Calculated properties

[DFT (PBEsol)] RuReO4 in Pc: density ρ = 9.25 g/cc, total DOS at the Fermi energy = 0.45 per eV per atom
[DFT (r2SCAN)] LuAgSe2 in R-3m: density ρ = 6.31 g/cc, energy of cohesion = 4.35 eV/atom; vs experiment: LuAgSe2 (orthorhombic, AgErSe2 type, P212121): density = 7.64 g/cm³ (X-ray density)
[DFT (r2SCAN)] LaBiIrO6 in P21: calculated bandgap = 0.65 eV
[DFT (r2SCAN)] Na4FeO4 in I-4: calculated bandgap = 0.86 eV
[hybrid DFT (HSE06)] TaI4Br in P4/n: calculated bandgap = 1.94 eV
[DFT (r2SCAN)] WReCo3Ni3 in P-6m2: shear modulus G = 100 GPa, modulus of elasticity = 266 GPa
[r²SCAN+U] CoNbF6 in P-1: formation energy per atom = -2.92 eV/atom
[DFT (PBE)] ScNiGe in Pnma: shear modulus G = 62 GPa, modulus of elasticity = 158 GPa